Calculated properties

compound & symmetry & case & method & result \\
\hline
ZnPt3Ti3Sb2 & P3m1 & compare: mixture & PBEsol against the same mixture & PBEsol energy relative to the mixture of competing phases 45 meV atom⁻¹ \\
InPt2K & I-42d & - & DFT-r2SCAN & magnetic moment per atom 0.00 μB per atom \\
Li3InCl6 (lithium indium chloride) & Fmmm & - & r2SCAN+rVV10 & formation energy per atom -1.85 eV/atom \\
Be5Rh3 & I4/mmm & - & DFT-PBE & formation energy per atom -0.54 eV/atom \\
PtPd2Cu3Tl2O8 & C2/c & - & r2SCAN+rVV10 & magnetic moment per atom 0.00 μB per atom \\
VLiCs3S5 & C2/m & - & DFT-PBE & density 2.94 g/cm3; energy above the lowest-energy combination of other phases 27 meV atom⁻¹; cohesive energy E_c 3.62 eV/atom \\
Cu9Ni6Li5 & R-3m & - & DFT-r2SCAN & magnetic moment per atom 0.00 μB per atom \\
NbON & Pmmn & - & DFT-PBE & magnetic moment per atom 0.00 μB per atom \\
ZnNiTcO4 & Imm2 & - & r2SCAN+U & density 6.31 g/cm3; energy above the lowest-energy combination of other phases -15 meV atom⁻¹ \\
Mn2LiCsAs2 & P4mm & - & r2SCAN+rVV10 & density 4.43 g/cm3; energy above the lowest-energy combination of other phases 35 meV atom⁻¹; cohesive energy E_c 3.22 eV/atom \\
AuPt3Pr5 & P6_3/mcm & compare: mixture & PBEsol against the same mixture & PBEsol energy relative to the mixture of competing phases 143 meV atom⁻¹ \\
Mn3La4O12 & P-1 & - & DFT-r2SCAN & magnetic moment per atom 0.00 μB per atom \\
Ir8Fe4Mn & Cm & - & DFT-r2SCAN & mean atomic volume 13.6 Å^3/atom \\
Na4GeO4 (sodium orthogermanate) & P-42_1c & - & DFT-r2SCAN & mean atomic volume 12.8 Å^3/atom \\
Hg2SnF6 & C2/m & - & DFT-r2SCAN & magnetic moment per atom 0.00 μB per atom \\
ordered W0.8Mo0.2C & P-6m2 & compare: mixture & DFT (LDA) & volume V calculated within the local density approximation (LDA) 10.10 Å^3/atom; LDA formation energy -0.249 eV/atom \\
Be11SiB2C4 & P-4m2 & - & r2SCAN+rVV10 & formation energy per atom -0.17 eV/atom \\
Pd3NaGeP & Imm2 & - & DFT-r2SCAN & formation energy per atom -0.54 eV/atom \\
Ni4BeAs & Pmc21 & - & DFT-r2SCAN & mean atomic volume 10.6 Å^3/atom \\
TlK2SbI6 & R3 & - & DFT-HSE06 & calculated minimum direct band gap 2.08 eV \\
Pt3Cs2Se5 & R-3m & - & HSEsol & calculated minimum direct band gap 2.09 eV; density 6.84 g/cm3; energy above the lowest-energy combination of other phases 90 meV atom⁻¹ \\
HfBiSbO6 & P312 & - & DFT-HSE06 & magnetic moment per atom 0.00 μB per atom \\
CaScO4N & Cmm2 & - & DFT-HSE06 & calculated VBM–CBM gap 3.34 eV \\
AgBaTeF & P4/nmm & - & DFT-HSE06 & formation energy per atom -2.15 eV/atom \\
CmBO3 & P2_1/m & - & DFT-r2SCAN & density 8.41 g/cm3; energy above the lowest-energy combination of other phases 25 meV atom⁻¹; cohesive energy E_c 6.86 eV/atom \\
Au2PtCl4 & C2/m & - & DFT-HSE06 & calculated minimum direct band gap 3.32 eV \\
OsPTe & P2_1/c & - & DFT-r2SCAN & mean atomic volume 18.8 Å^3/atom \\
AlTaO4 & F-43m & - & DFT-HSE06 & magnetic moment per atom 0.00 μB per atom \\
AlMnO3 & P-1 & - & r2SCAN+U & highest magnetic moment on any atom 3.28 Bohr magnetons; saturation magnetisation μ_0M_s 0.00 T; energetic preference for ferromagnetism over the lowest-lying alternative ordering -40 meV per magnetic atom \\
BiMnS2Br & C2/m & - & DFT-r2SCAN & magnetic moment per atom 0.00 μB per atom \\
OsLu & Pm-3m & - & DFT-r2SCAN & formation energy per atom -0.19 eV/atom \\
Re2NdSi2B & P4/mmm & - & DFT-r2SCAN & critical shear strain γ_c at peak stress 25 %; (001)[100] ideal shear strength 15.9 GPa \\